## cubic Si (Fd-3m), Mo_i at the 90° Shockley partial, Burgers vector 1/6⟨112⟩, line along ⟨110⟩, glide plane (111), core structure: glide set, with the single-period reconstruction, one defect per 15.4 Å of line
r2SCAN meta-GGA results
remark: not checked against measurements
ε(+1/0) − E_VBM in the bulk: 0.08 eV

## amorphous InGaZnO4, Zn atom (bonded to 4 O; 3.21 Å from the defect) at an O vacancy with one H 3.5 Å away (charge -1; as H on metal; the missing O was bonded to 3 In and 1 Zn; the metals nearest to the vacant site are Zn at 1.5 Å, Zn at 1.7 Å, Zn at 1.8 Å, Zn at 2.4 Å and Zn at 3.2 Å)
LAK on r2SCAN geometries results
remark: such values missed their lab check; a learned potential made the glass; metals trap two of the electrons, and in HSE06 such forms are almost never as stable as charge +1; includes a lasting rearrangement of the glass
⁶⁷Zn quadrupolar coupling constant C_Q: 21.5 MHz

## one O atom on suspended monolayer graphene with a mono-F-terminated V6 vacancy (6 terminated rim atoms)
r2SCAN+rVV10 results
remark: r2SCAN+rVV10 missed the one such barrier measured; only between two bound sites, not for getting free
E_a for sheet penetration from the landing site: 1.16 eV

## ALD surface step H2O* + Cl* → HCl* + OH* on Mo(321) with 7.2 nm⁻² of preadsorbed Cl, 1.11 nm² cell
rev-vdW-DF2 results
O-H bond length in the transition state (breaking bond): 1.33 Å
d_TS(H-Cl), forming bond: 1.45 Å
ν_imag of the transition state (magnitude, slab frozen): 210 cm⁻¹
q_Bader(ads) at the TS: -0.59 e
ΔZPE‡ (forward): -0.11 eV